Task: estimate the rev-vdW-DF2 result for CH2CHCC* + O* -> CHCHCC* + OH* on Rh (100) (remark: not checked against measurements).
Answer: reaction energy for separately adsorbed reactants and products -0.10 eV

Task: estimate the optB88-vdW//rev-vdW-DF2 result for CH3CCH2N(CH3)CH3* → N(CH3)2* + CH3CCH2* on Al-terminated NiAl(100) (remark: not checked against measurements).
Answer: reaction energy for separately adsorbed reactants and products -0.71 eV

Task: estimate the optB88-vdW//rev-vdW-DF2 result for CHNH* dissociation to CNH* + H* on the (110) face of Al-terminated D0₂₃ (ZrAl3-type) ZrAl3 (remark: not checked against measurements).
Answer: reaction energy for separately adsorbed reactants and products 0.74 eV

Task: estimate the optB88-vdW//rev-vdW-DF2 result for the reaction CCHCHCO* → CHCHC* + CO* on Ir(100) (remark: not checked against measurements).
Answer: reaction energy for separately adsorbed reactants and products -0.70 eV

Q: What does rev-vdW-DF2 give for CH3NC(CH3)NCH2* → CH3CNCH3* + CH2N* on Al-terminated Ni2Al3(10-11) (remark: not checked against measurements)?
A: The reaction energy for separately adsorbed reactants and products is -0.29 eV.

Q: What does r²SCAN+rVV10//rev-vdW-DF2 give for the elementary step Ru(CH3C(CH2)CH3)Cl(CO)3* → RuCl(CO)3* + CH3C(CH2)CH3* over Al–Ru-terminated RuAl(110) (remark: this method puts whole depositions too far uphill; a ligand is bound by another atom than usual; the slab's lower magnetic state isn't used)?
A: The reaction energy for separately adsorbed reactants and products is -0.29 eV.

Task: estimate the optB88-vdW//rev-vdW-DF2 result for the reaction Ni(iPr-amd)2* → Ni(CH3CH(CH2)NC(CH3)NCH(CH3)CH3)(iPr-amd)* + H* on Ni/Si-terminated NiSi(010) (axes b < a < c) (iPr-amd: N,N'-diisopropylacetamidinate) (remark: this method puts whole depositions too far uphill; the surface itself rearranges).
Answer: reaction energy for separately adsorbed reactants and products -1.42 eV

Q: What does RPBE//rev-vdW-DF2 give for the reaction HCHO* → CH2* + O* on Ru(0001) precovered with 2.0 CH2CHCHCH2 per nm² (1.02 nm² cell) (remark: not checked against measurements)?
A: The reaction energy for separately adsorbed reactants and products is -0.82 eV.